Calculated properties

Ta5NbC6 [P2/m]; PET-OMat-S (machine-learned potential); bulk elastic modulus: 312 GPa
Rh2SiGe [Pmc21], (010) surface, 19.3 Å film; r2SCAN; density of states within about 0.2 eV of the Fermi energy: 0.311 states/eV per atom
Ga4AsN3 [P-43m]; PBE+D3(BJ) (remark: doubtful: it includes the strain energy of another functional's geometry); E_mix (ref. GaN and GaAs, both F-43m): 278.3 meV per atom
(010) FeCoB2 surface [Pmc21, #26], 11.7-Å-thick slab; PBEsol; density of states within about 0.2 eV of the Fermi energy: 0.727 states/eV per atom; spin polarization near the Fermi level: -40.05 %; largest atomic spin magnetic moment: 2.008 μB